First-principles data

Compound & Space group & Functional & Remark & Energy of mixing ΔE_mix (reference states: Ag2HgO4 and Au2HgO4, both in space group I41/a) [meV per atom] \\
\hline
AgAu3Hg2O8 & P-1, no. 2 & hybrid DFT (HSE06) & doubtful: it includes the strain energy of another functional's geometry & -2.760 \\